Computed values

| Compound | Space group | Theory | Computed electronic band gap [eV] |
|---|---|---|---|
| Mg2Pt | No. 225 | r²SCAN+rVV10 | 0.00 |
| AgI2O5F | No. 7 | r2SCAN meta-GGA | 2.53 |
| RbScSi | No. 129 | HSE06 hybrid DFT | 1.31 |
| Sn3Ir2Te3 | R-3 | HSE06 hybrid DFT | 0.63 |
| LaAcO2F2 | No. 115 | HSE06 hybrid DFT | 6.03 |
| Ca2BeI6 | No. 8 | DD-r²SCANH with spin-orbit coupling | 4.63 |
| AgSbP2Se6 | No. 148 | G0W0 with spin-orbit coupling | 1.98 |
| Mg2Ni2B3C2 | No. 139 | GGA-PBE | 0.00 |